First-principles data

With PBEsol, we obtain for M-type LuTaO4 in C2/c an average electron effective mass of 1.52 mₑ.

With HSE06+D3, we obtain for triclinic C6H5NO2 in P-1 (2 GPa) (remark: doubtful: two programs disagree under rVV10) a calculated bandgap energy of 4.26 eV.